We ran DFT (r2SCAN) on Mg2Rh4GaGe [No. 123] and found that its average Bader charge of Mg is 1.61 e, its average Bader charge of Rh is -0.98 e, its average Bader charge of Ga is 0.45 e and its average Bader charge of Ge is 0.24 e.

When Sr2AgAuP2 [No. 187] is calculated with DFT (r2SCAN), the average Bader charge of Sr is 1.46 e, the average Bader charge of Ag is -0.22 e, the average Bader charge of Au is -0.62 e and the average Bader charge of P is -1.04 e.

When Na5HgS3 [No. 15] is calculated with DFT (r2SCAN), the average Bader charge of Na is 0.84 e, the average Bader charge of Hg is 0.04 e and the average Bader charge of S is -1.41 e.

When Ca3Al2N4 [No. 12] is calculated with DFT (r2SCAN), the average Bader charge of Ca is 1.45 e, the average Bader charge of Al is 2.42 e and the average Bader charge of N is -2.30 e.

We ran DFT (r2SCAN) on MgIr2Ga [P4/mmm] and found that its average Bader charge of Mg is 1.63 e, its average Bader charge of Ir is -1.19 e and its average Bader charge of Ga is 0.76 e.

We ran DFT (r2SCAN) on V5Ru2Ir [No. 139] and found that its average Bader charge of V is 0.89 e, its average Bader charge of Ru is -1.17 e and its average Bader charge of Ir is -2.11 e.

When Ni4IrSn [No. 12] is calculated with DFT (r2SCAN), the average Bader charge of Ni is -0.01 e, the average Bader charge of Ir is -0.68 e and the average Bader charge of Sn is 0.71 e.

We ran DFT (r2SCAN) on Hf2AuZn [P4/mmm] and found that its average Bader charge of Hf is 1.26 e, its average Bader charge of Au is -1.85 e and its average Bader charge of Zn is -0.67 e.

We ran r²SCAN+U+rVV10 on RbPbMnBr5 [C2/c] and found that its average Bader charge of Rb is 0.87 e, its average Bader charge of Pb is 1.22 e, its average Bader charge of Mn is 1.32 e and its average Bader charge of Br is -0.68 e.

We ran DFT (r2SCAN) on BaCu2As2 [No. 123] and found that its average Bader charge of Ba is 1.30 e, its average Bader charge of Cu is 0.17 e and its average Bader charge of As is -0.82 e.

We ran DFT (r2SCAN) on Hf2CoNi [P4/mmm] and found that its average Bader charge of Hf is 1.37 e, its average Bader charge of Co is -1.29 e and its average Bader charge of Ni is -1.45 e.

We ran DFT (r2SCAN) on ScMg3 [P4/mmm] and found that its average Bader charge of Sc is 0.86 e and its average Bader charge of Mg is -0.29 e.

When Ti2MoZn [P4/mmm] is calculated with DFT (r2SCAN), the average Bader charge of Ti is 1.12 e, the average Bader charge of Mo is -1.19 e and the average Bader charge of Zn is -1.05 e.

When Sr2Mg3ZnGe4 [P-4m2] is calculated with DFT (r2SCAN), the average Bader charge of Sr is 1.37 e, the average Bader charge of Mg is 1.51 e, the average Bader charge of Zn is 0.04 e and the average Bader charge of Ge is -1.83 e.

We ran DFT (r2SCAN) on Ta3WRu [No. 63] and found that its average Bader charge of Ta is 0.70 e, its average Bader charge of W is -0.83 e and its average Bader charge of Ru is -1.28 e.

When La2Ir4GaGe3 [No. 115] is calculated with DFT (r2SCAN), the average Bader charge of La is 1.64 e, the average Bader charge of Ir is -1.13 e, the average Bader charge of Ga is 0.48 e and the average Bader charge of Ge is 0.25 e.

We ran DFT (r2SCAN) on MgZrPt6 [No. 123] and found that its average Bader charge of Mg is 1.65 e, its average Bader charge of Zr is 1.95 e and its average Bader charge of Pt is -0.60 e.

When ZrCuGa5 [No. 123] is calculated with DFT (r2SCAN), the average Bader charge of Zr is 1.34 e, the average Bader charge of Cu is -0.32 e and the average Bader charge of Ga is -0.21 e.

We ran r²SCAN+rVV10 on SnBi2As3 [No. 139] and found that its average Bader charge of Sn is 0.72 e, its average Bader charge of Bi is 0.68 e and its average Bader charge of As is -0.69 e.

We ran DFT (r2SCAN) on Gd3ReO7 [No. 63] and found that its average Bader charge of Gd is 2.18 e, its average Bader charge of Re is 2.57 e and its average Bader charge of O is -1.30 e.

We ran DFT (r2SCAN) on chalcopyrite MgSiN2 and found that its average Bader charge of Mg is 1.70 e, its average Bader charge of Si is 3.16 e and its average Bader charge of N is -2.43 e.

When Ca3Y3MgS8 [No. 166] is calculated with DFT (r2SCAN), the average Bader charge of Ca is 1.49 e, the average Bader charge of Y is 1.96 e, the average Bader charge of Mg is 1.71 e and the average Bader charge of S is -1.51 e.

We ran DFT (r2SCAN) on Na2LaSbS4 [No. 74] and found that its average Bader charge of Na is 0.87 e, its average Bader charge of La is 1.90 e, its average Bader charge of Sb is 1.29 e and its average Bader charge of S is -1.23 e.

We ran DFT (r2SCAN) on ZnCoON [No. 129] and found that its average Bader charge of Zn is 1.12 e, its average Bader charge of Co is 1.51 e, its average Bader charge of O is -1.17 e and its average Bader charge of N is -1.47 e.